Simulation summary

Crystal; System; Theory; Remark; Result
SnSeTe; free-standing 2D crystal, bilayer, parallel stacking, Te over Te; PBE+D3(BJ); -; "density of states within about 0.2 eV of the Fermi energy 0.317 states/eV per atom; interlayer binding energy of the bilayer 0.403 J/m^2"
NbSSe; sheet, two layers, turned 180°, Se over S; LDA; -; "density of states within about 0.2 eV of the Fermi energy 0.887 states/eV per atom; interlayer binding energy of the bilayer 0.153 J/m^2"
In2Te3; free-standing 2D crystal, parallel-stacked bilayer with Te directly above non-interfacial Te; LDA (VWN); -; density of states within about 0.2 eV of the Fermi energy 0.387 states/eV per atom
NbSe2; free-standing 2D crystal; PBE+D3(BJ); -; density of states within about 0.2 eV of the Fermi energy 0.885 states/eV per atom
TaS2; sheet, two layers, turned 180°, S over S; PBE+D3(BJ); -; "density of states within about 0.2 eV of the Fermi energy 0.743 states/eV per atom; interlayer binding energy of the bilayer 0.365 J/m^2"
SnTe2; free-standing 2D crystal, double layer, interlayer rotation 180°, Te at the Sn top site; RPBE+D3; doubtful; density of states within about 0.2 eV of the Fermi energy 0.432 states/eV per atom
CrPI; free-standing 2D crystal, double layer, interlayer rotation 180°, P at the Cr top site; LDA; -; "density of states within about 0.2 eV of the Fermi energy 0.669 states/eV per atom; spin polarization around the Fermi energy 68.18 %; largest on-site spin moment 2.082 Bohr magnetons; interlayer binding energy of the bilayer 0.408 J/m^2"
VTe2; sheet, two layers, turned 180°, Te over Te; PW91; -; "density of states within about 0.2 eV of the Fermi energy 0.582 states/eV per atom; spin polarization around the Fermi energy 0.32 %; largest on-site spin moment 1.120 Bohr magnetons"
TiSe2; free-standing 2D crystal; optB88-vdW; -; density of states within about 0.2 eV of the Fermi energy 0.300 states/eV per atom
ZrTe2; free-standing 2D crystal; PBE+D3(BJ); -; density of states within about 0.2 eV of the Fermi energy 0.338 states/eV per atom
VSSe; free-standing 2D crystal, parallel-stacked bilayer, Se on top of V; LDA (VWN); -; "density of states within about 0.2 eV of the Fermi energy 0.853 states/eV per atom; largest on-site spin moment 0.000 Bohr magnetons"
Ta2SiS2; sheet, two layers, parallel, S over Si; LDA; -; density of states within about 0.2 eV of the Fermi energy 0.364 states/eV per atom